Relaxed structures from a DFT study of SiH3Cl adsorbed on Si-terminated tetragonal WSi2(112) precovered with 8.0 Cl per nm²

They can include metastable forms and reference structures, such as a clean host or a free molecule. Learned potentials proposed many of the starting structures, and made any amorphous part.

A slab (Cl11H3Si61W24), relaxed in rev-vdW-DF2 with the first 48 atoms held:
99
Lattice="12.8777 0 0 -3.2607 9.6582 0 0 0 27.5" pbc="T T F"
Si 3.079 3.092 6
Si 9.518 3.092 6
Si -0.154 6.311 6
Si 6.285 6.311 6
Si 3.051 9.531 6
Si 9.49 9.531 6
Si 5.51 2.3 6.67
Si 11.949 2.3 6.67
Si 2.276 5.519 6.67
Si 8.715 5.519 6.67
Si -0.957 8.739 6.67
Si 5.482 8.739 6.67
W 1.479 1.485 7.322
W 7.918 1.485 7.322
W 4.685 4.705 7.322
W 11.124 4.705 7.322
W 1.451 7.924 7.322
W 7.89 7.924 7.322
Si 3.887 0.671 7.973
Si 10.326 0.671 7.973
Si 0.654 3.89 7.973
Si 7.093 3.89 7.973
Si 3.86 7.109 7.973
Si 10.299 7.109 7.973
Si 3.085 3.098 8.643
Si 9.524 3.098 8.643
Si -0.148 6.317 8.643
Si 6.29 6.317 8.643
Si 3.057 9.537 8.643
Si 9.496 9.537 8.643
W 5.493 2.283 9.294
W 11.932 2.283 9.294
W 2.26 5.503 9.294
W 8.699 5.503 9.294
W -0.973 8.722 9.294
W 5.465 8.722 9.294
Si 1.462 1.468 9.946
Si 7.901 1.468 9.946
Si 4.668 4.688 9.946
Si 11.107 4.688 9.946
Si 1.435 7.907 9.946
Si 7.874 7.907 9.946
Si 3.893 0.676 10.616
Si 10.332 0.676 10.616
Si 0.66 3.896 10.616
Si 7.099 3.896 10.616
Si 3.866 7.115 10.616
Si 10.304 7.115 10.616
W -0.164 6.316 11.228
W 3.053 9.514 11.247
W 3.088 3.087 11.277
W 9.516 3.087 11.286
W 6.267 6.314 11.27
W 9.483 9.537 11.254
Si 11.94 2.291 11.88
Si 2.242 5.52 11.903
Si 8.712 5.544 11.885
Si -0.956 8.704 11.897
Si 5.516 8.677 11.905
Si 5.47 2.262 12.07
Si 7.859 1.619 12.59
Si 1.44 7.931 12.57
Si 4.68 4.704 12.692
Si 11.15 4.742 12.702
Si 1.467 1.478 12.766
Si 7.875 7.926 12.813
W 0.641 3.894 13.122
W 10.333 7.141 13.142
W 3.889 0.623 13.215
W 10.397 0.716 13.209
W 7.146 3.961 13.173
W 3.783 7.141 13.237
Si 2.955 3.283 13.838
Si 6.457 6.244 13.844
Si 9.487 9.511 13.814
Si 9.557 3.144 13.873
Si 4.702 9.473 14.016
Si -0.485 6.09 14.394
Si 12.059 2.36 14.499
Si 8.855 5.577 14.523
Si 1.924 5.785 14.48
Si -1.019 8.844 14.531
Si 2.442 9.078 14.542
Si 4.431 2.038 15.15
Cl 6.35 3.092 15.415
Cl 5.054 6.606 15.445
Cl 9.575 0.002 15.542
Cl -1.031 5.516 16.356
Cl 2.284 5.368 16.506
Cl 12.178 2.049 16.559
Cl 8.438 5.767 16.579
Cl 2.423 8.82 16.621
Cl -1.302 8.895 16.593
H 9.073 2.731 16.654
Cl 3.844 2.101 17.114
Si 8.917 2.831 18.136
H 7.56 3.329 18.483
H 9.985 3.681 18.718
Cl 9.095 0.916 18.909

A slab (Cl11H3Si61W24), relaxed in rev-vdW-DF2 with the first 48 atoms held:
99
Lattice="12.8777 0 0 -3.2607 9.6582 0 0 0 27.5" pbc="T T F"
Si 3.079 3.092 6
Si 9.518 3.092 6
Si -0.154 6.311 6
Si 6.285 6.311 6
Si 3.051 9.531 6
Si 9.49 9.531 6
Si 5.51 2.3 6.67
Si 11.949 2.3 6.67
Si 2.276 5.519 6.67
Si 8.715 5.519 6.67
Si -0.957 8.739 6.67
Si 5.482 8.739 6.67
W 1.479 1.485 7.322
W 7.918 1.485 7.322
W 4.685 4.705 7.322
W 11.124 4.705 7.322
W 1.451 7.924 7.322
W 7.89 7.924 7.322
Si 3.887 0.671 7.973
Si 10.326 0.671 7.973
Si 0.654 3.89 7.973
Si 7.093 3.89 7.973
Si 3.86 7.109 7.973
Si 10.299 7.109 7.973
Si 3.085 3.098 8.643
Si 9.524 3.098 8.643
Si -0.148 6.317 8.643
Si 6.29 6.317 8.643
Si 3.057 9.537 8.643
Si 9.496 9.537 8.643
W 5.493 2.283 9.294
W 11.932 2.283 9.294
W 2.26 5.503 9.294
W 8.699 5.503 9.294
W -0.973 8.722 9.294
W 5.465 8.722 9.294
Si 1.462 1.468 9.946
Si 7.901 1.468 9.946
Si 4.668 4.688 9.946
Si 11.107 4.688 9.946
Si 1.435 7.907 9.946
Si 7.874 7.907 9.946
Si 3.893 0.676 10.616
Si 10.332 0.676 10.616
Si 0.66 3.896 10.616
Si 7.099 3.896 10.616
Si 3.866 7.115 10.616
Si 10.304 7.115 10.616
W 3.067 3.082 11.218
W -0.151 6.309 11.245
W 9.5 9.532 11.249
W 9.514 3.103 11.271
W 6.271 6.314 11.255
W 3.045 9.515 11.26
Si 11.902 2.319 11.893
Si 2.328 5.46 11.884
Si 8.725 5.484 11.915
Si -0.946 8.709 11.911
Si 5.473 8.737 11.889
Si 5.471 2.335 12.025
Si 11.141 4.729 12.586
Si 7.875 1.488 12.684
Si 7.856 7.914 12.739
Si 1.405 8.015 12.677
Si 1.441 1.465 12.762
Si 4.646 4.657 12.844
W 10.361 0.708 13.142
W 0.645 3.899 13.147
W 3.882 0.721 13.212
W 7.173 3.949 13.208
W 10.334 7.137 13.161
W 3.905 7.154 13.211
Si 6.233 6.338 13.805
Si 9.434 9.455 13.841
Si 2.983 3.164 13.859
Si 3.051 9.587 13.851
Si 1.576 6.102 14.088
Si 9.241 2.762 14.241
Si -0.65 2.131 14.488
Si -0.756 5.877 14.508
Si 8.555 5.886 14.515
Si -1.026 8.921 14.521
Si 5.447 8.989 14.517
Si 4.585 1.56 15.465
Cl 6.156 3.223 15.459
Cl 3.108 6.446 15.627
Cl 9.301 2.797 16.339
Cl -0.353 1.939 16.537
Cl -0.906 5.435 16.533
Cl 8.344 6.12 16.573
Cl 5.54 8.725 16.576
Cl -1.211 8.85 16.59
Cl 5.549 0.297 16.849
Cl 3.284 2.569 16.787
H 0.741 7.631 18.725
H 3.183 7.611 18.874
Cl 1.932 4.997 18.968
Si 1.92 7.025 19.396
H 1.836 7.19 20.87

A slab (Cl11H3Si61W24), relaxed in rev-vdW-DF2 with the first 48 atoms held:
99
Lattice="12.8777 0 0 -3.2607 9.6582 0 0 0 27.5" pbc="T T F"
Si 3.079 3.092 6
Si 9.518 3.092 6
Si -0.154 6.311 6
Si 6.285 6.311 6
Si 3.051 9.531 6
Si 9.49 9.531 6
Si 5.51 2.3 6.67
Si 11.949 2.3 6.67
Si 2.276 5.519 6.67
Si 8.715 5.519 6.67
Si -0.957 8.739 6.67
Si 5.482 8.739 6.67
W 1.479 1.485 7.322
W 7.918 1.485 7.322
W 4.685 4.705 7.322
W 11.124 4.705 7.322
W 1.451 7.924 7.322
W 7.89 7.924 7.322
Si 3.887 0.671 7.973
Si 10.326 0.671 7.973
Si 0.654 3.89 7.973
Si 7.093 3.89 7.973
Si 3.86 7.109 7.973
Si 10.299 7.109 7.973
Si 3.085 3.098 8.643
Si 9.524 3.098 8.643
Si -0.148 6.317 8.643
Si 6.29 6.317 8.643
Si 3.057 9.537 8.643
Si 9.496 9.537 8.643
W 5.493 2.283 9.294
W 11.932 2.283 9.294
W 2.26 5.503 9.294
W 8.699 5.503 9.294
W -0.973 8.722 9.294
W 5.465 8.722 9.294
Si 1.462 1.468 9.946
Si 7.901 1.468 9.946
Si 4.668 4.688 9.946
Si 11.107 4.688 9.946
Si 1.435 7.907 9.946
Si 7.874 7.907 9.946
Si 3.893 0.676 10.616
Si 10.332 0.676 10.616
Si 0.66 3.896 10.616
Si 7.099 3.896 10.616
Si 3.866 7.115 10.616
Si 10.304 7.115 10.616
W 9.5 3.089 11.228
W -0.154 6.302 11.248
W 9.486 9.534 11.239
W 3.076 3.091 11.261
W 6.272 6.312 11.265
W 3.052 9.512 11.269
Si 2.296 5.472 11.873
Si 8.736 5.514 11.882
Si -0.957 8.708 11.901
Si 5.479 8.737 11.895
Si 5.492 2.319 12.018
Si 11.907 2.303 12.002
Si 1.46 1.498 12.698
Si 11.115 4.69 12.739
Si 1.391 8.001 12.674
Si 7.885 1.504 12.772
Si 4.699 4.709 12.751
Si 7.863 7.909 12.791
W 10.321 7.147 13.148
W 3.886 0.701 13.174
W 10.334 0.686 13.192
W 0.659 3.914 13.193
W 7.167 3.953 13.171
W 3.899 7.151 13.207
Si 9.53 3.127 13.816
Si 3.005 3.284 13.822
Si 6.247 6.32 13.829
Si 9.447 9.518 13.804
Si 3.005 9.579 13.859
Si 1.63 6.082 14.109
Si 8.622 5.799 14.498
Si -0.698 6.061 14.482
Si -1.113 9.037 14.504
Si 5.339 9.027 14.505
Si 4.492 2.018 15.148
Cl 0.021 2.781 15.408
Si 11.056 1.423 15.459
Cl 6.361 3.139 15.458
Cl 3.118 6.419 15.661
Cl -0.836 5.668 16.531
Cl 8.442 5.808 16.576
Cl 5.316 8.738 16.574
Cl -1.098 8.959 16.578
Cl 9.83 2.573 16.742
Cl 11.836 0.077 16.858
H 2.16 9.171 16.941
Cl 3.809 2.21 17.088
Si 2.331 9.09 18.419
H 3.03 7.828 18.782
Cl 6.758 1.03 19.028
H 1.013 9.182 19.099

A slab (Cl10Si60W24), relaxed in rev-vdW-DF2 with the first 48 atoms held:
94
Lattice="12.8777 0 0 -3.2607 9.6582 0 0 0 27.5" pbc="T T F"
Si 3.079 3.092 6
Si 9.518 3.092 6
Si -0.154 6.311 6
Si 6.285 6.311 6
Si 3.051 9.531 6
Si 9.49 9.531 6
Si 5.51 2.3 6.67
Si 11.949 2.3 6.67
Si 2.276 5.519 6.67
Si 8.715 5.519 6.67
Si -0.957 8.739 6.67
Si 5.482 8.739 6.67
W 1.479 1.485 7.322
W 7.918 1.485 7.322
W 4.685 4.705 7.322
W 11.124 4.705 7.322
W 1.451 7.924 7.322
W 7.89 7.924 7.322
Si 3.887 0.671 7.973
Si 10.326 0.671 7.973
Si 0.654 3.89 7.973
Si 7.093 3.89 7.973
Si 3.86 7.109 7.973
Si 10.299 7.109 7.973
Si 3.085 3.098 8.643
Si 9.524 3.098 8.643
Si -0.148 6.317 8.643
Si 6.29 6.317 8.643
Si 3.057 9.537 8.643
Si 9.496 9.537 8.643
W 5.493 2.283 9.294
W 11.932 2.283 9.294
W 2.26 5.503 9.294
W 8.699 5.503 9.294
W -0.973 8.722 9.294
W 5.465 8.722 9.294
Si 1.462 1.468 9.946
Si 7.901 1.468 9.946
Si 4.668 4.688 9.946
Si 11.107 4.688 9.946
Si 1.435 7.907 9.946
Si 7.874 7.907 9.946
Si 3.893 0.676 10.616
Si 10.332 0.676 10.616
Si 0.66 3.896 10.616
Si 7.099 3.896 10.616
Si 3.866 7.115 10.616
Si 10.304 7.115 10.616
W 9.501 3.089 11.227
W -0.154 6.3 11.246
W 9.485 9.534 11.238
W 3.076 3.091 11.272
W 6.271 6.314 11.267
W 3.05 9.513 11.264
Si 2.299 5.47 11.878
Si 8.737 5.517 11.881
Si -0.96 8.705 11.899
Si 5.478 8.737 11.899
Si 5.49 2.323 12.014
Si 11.908 2.303 12.005
Si 1.461 1.497 12.695
Si 11.121 4.689 12.738
Si 1.388 7.995 12.665
Si 7.886 1.509 12.764
Si 4.692 4.708 12.766
Si 7.86 7.912 12.789
W 10.319 7.146 13.146
W 3.884 0.696 13.165
W 10.332 0.69 13.196
W 0.667 3.908 13.198
W 7.169 3.957 13.165
W 3.895 7.159 13.212
Si 9.53 3.133 13.814
Si 6.241 6.326 13.834
Si 9.446 9.517 13.8
Si 2.995 9.582 13.838
Si 3.019 3.264 13.861
Si 1.621 6.085 14.111
Si 8.611 5.81 14.495
Si -0.707 6.055 14.486
Si -1.115 9.031 14.502
Si 5.302 9.08 14.518
Si 4.554 1.951 15.144
Cl 0.032 2.766 15.413
Cl 6.379 3.151 15.432
Si 11.056 1.425 15.46
Cl 3.086 6.472 15.67
Cl -0.855 5.652 16.529
Cl 8.434 5.82 16.574
Cl -1.123 8.941 16.572
Cl 5.16 8.892 16.596
Cl 9.854 2.61 16.738
Cl 11.795 0.061 16.863
Cl 4.098 1.897 17.149
